compound, case, functional, remark, result
amorphous InGaZnO4 with 6.9 OH groups/nm², "surface Ga atom (bonded to 4 O, and to Cl of the adsorbate; 2.0 Å below the adsorbate-free surface's top heavy atom) beside intact adsorbed AlCl3, adsorbed at a surface density of 0.86 × 10¹⁴ per cm²", r²SCAN ΔSCF on r²SCAN+rVV10 geometries, "its lab check passed, but had no case like this; one small patch, and a learned potential made the glass; the surface is metastable, as it has a lower form; its calibration, in a metal, may not carry over; a bond of the surface opens", "Ga 2p3/2 binding energy (referenced to the vacuum level of the adsorbate-free surface, calibrated to one measured line) 1122.75 eV"
clean NiSi(010) slab (Miller indices referred to the Pnma cell with b shortest), "Ga atom (in CH3Ga; bonded to C, and to 2 Ni and 2 Si of the surface) of reacted GaMe3 (split into CH3Ga (on Ni and Si) and 2 × CH3 (on Si)), adsorbed at a surface density of 0.89 × 10¹⁴ per cm²", r²SCAN ΔSCF on r²SCAN+rVV10 geometries, "its lab check passed, but had no case like this; the thin slab distorts; the surface is metastable, as it has a lower form; its calibration, in a metal, may not carry over; other products may be lower", "Ga 2p3/2 BE (vs. EF, one-point calibration to experiment) 1116.17 eV"
pristine GaAs(110), surface Ga atom (bonded to 3 As; 0.7 Å below the surface's top heavy atom; one of 6 alike), r²SCAN ΔSCF on r²SCAN+rVV10 geometries, "its calibration, in a metal, may not carry over", "EB(Ga 2p3/2) (E_vac = 0, calibrated to one experimental line) 1122.11 eV"
pristine GaN(10-10), "surface Ga atom (bonded to 3 N, and to Cl of the adsorbate; 0.2 Å below the adsorbate-free surface's top heavy atom) beside reacted SiMe3Cl (split into C2H6ClSi (on Ga and N) and CH3 (on Ga)), adsorbed at a surface density of 1.01 × 10¹⁴ per cm²", r²SCAN ΔSCF on r²SCAN+rVV10 geometries, "its lab check passed, but had no case like this; its calibration, in a metal, may not carry over; other products may be lower", "Ga 2p3/2 binding energy (referenced to the vacuum level of the adsorbate-free surface, calibrated to one measured line) 1122.02 eV"
hydroxylated m-HfO2(-111) with terminal and bridging OH coverages of 2.3 and 2.3 nm⁻², "Ga atom (bonded to 3 C, and to O of the surface) of intact adsorbed GaEt3, adsorbed at a surface density of 0.76 × 10¹⁴ per cm²", PBEsol ΔSCF on r²SCAN+rVV10 geometries, "its lab check passed, but had no case like this; its calibration, in a metal, may not carry over", "Ga 2p3/2 binding energy (referenced to the vacuum level of the adsorbate-free surface, calibrated to one measured line) 1120.84 eV"
amorphous Al2O3 with 7.2 OH groups/nm², "Ga atom (bonded to 3 Cl, and to O of the surface) of intact adsorbed GaCl3, adsorbed at a surface density of 0.90 × 10¹⁴ per cm²", PBEsol ΔSCF on r²SCAN+rVV10 geometries, "its lab check passed, but had no case like this; one small patch, and a learned potential made the glass; the surface is metastable, as it has a lower form; its calibration, in a metal, may not carry over; a bond of the surface opens", "Ga 2p3/2 binding energy (referenced to the vacuum level of the adsorbate-free surface, calibrated to one measured line) 1123.32 eV"
amorphous SiO2 with 4.1 OH per nm², "Ga atom (in CH3Ga; bonded to C, and to 2 O of the surface) of the adsorbed product of the step O-H* + O-GaMe2* → (O)2GaMe* + CH4 (earlier: GaMe3 binds at O-H and loses Me as CH4), coverage 0.69 per nm²", HSE06 ΔSCF on r²SCAN+rVV10 geometries, "its lab check passed, but had no case like this; one small patch, and a learned potential made the glass; the surface is metastable, as it has a lower form; its calibration, in a metal, may not carry over; the product may have lower forms", "Ga 2p3/2 binding energy (referenced to the vacuum level of the adsorbate-free surface, calibrated to one measured line) 1124.35 eV"
clean (0001) surface of β-Si3N4, "Ga atom (bonded to 3 N of the surface) of reacted GaMe3 (split into Ga (on N) and 3 × CH3 (on Si)), adsorbed at a surface density of 0.67 × 10¹⁴ per cm²", HSE06 ΔSCF on r²SCAN+rVV10 geometries, "its lab check passed, but had no case like this; the surface is metastable, as it has a lower form; its calibration, in a metal, may not carry over; other products may be lower", "Ga 2p3/2 binding energy (referenced to the vacuum level of the adsorbate-free surface, calibrated to one measured line) 1124.01 eV"
clean (010) surface of β-Ga2O3, "surface Ga atom (bonded to 3 O, and to N of the adsorbate; 0.1 Å above the adsorbate-free surface's top heavy atom) beside the adsorbed product of the step SiMe3(NMe2) → SiMe3* + NMe2*, adsorbed at a surface density of 0.73 × 10¹⁴ per cm²", HSE06 ΔSCF on r²SCAN+rVV10 geometries, "its lab check passed, but had no case like this; the surface is metastable, as it has a lower form; its calibration, in a metal, may not carry over; the product may have lower forms", "Ga 2p3/2 binding energy (referenced to the vacuum level of the adsorbate-free surface, calibrated to one measured line) 1123.80 eV"
bare Cu(111) surface, "Ga atom (bonded to Cl, and to 3 Cu of the surface) of intact adsorbed GaCl, adsorbed at a surface density of 1.14 × 10¹⁴ per cm²", RPBE ΔSCF on r²SCAN+rVV10 geometries, "its lab check passed, but had no case like this; its calibration, in a metal, may not carry over", "Ga 2p3/2 BE (vs. EF, one-point calibration to experiment) 1116.86 eV"
bare Ru(0001), "Ga atom (in ClGa; bonded to Cl, and to 3 Ru of the surface) of reacted GaCl3 (split into ClGa (on Ru) and 2 × Cl (on Ru)), coverage 0.99 per nm²", RPBE ΔSCF on r²SCAN+rVV10 geometries, "its lab check passed, but had no case like this; its calibration, in a metal, may not carry over; other products may be lower", "Ga 2p3/2 BE (vs. EF, one-point calibration to experiment) 1116.39 eV"
pristine NiAl(110), "Ga atom (bonded to 3 Cl, and to Ni of the surface) of intact adsorbed GaCl3, adsorbed at a surface density of 1.08 × 10¹⁴ per cm²", PBEsol ΔSCF on r²SCAN+rVV10 geometries, "its lab check passed, but had no case like this; its calibration, in a metal, may not carry over; at best metastable, as a reacted form is lower", "Ga 2p3/2 BE (vs. EF, one-point calibration to experiment) 1117.01 eV"